Simulation summary

formula	space group	functional	result
AgCuZn2	P4/mmm, #123	SCAN	average DOS within approximately ±0.2 eV of the Fermi level 0.234 states/eV per atom; ⟨vF⟩ 12.54 10⁵ m/s
Nb3S2	I4/mmm, #139	r2SCAN+D3(BJ)	ρ 6.724 g/cm3; avg. NN distance rNN 2.555 Å; lattice constant a 3.333 Å; unit-cell parameter c 15.24 Å; mean distance between the Nb site and its first-shell neighbors 2.915 Å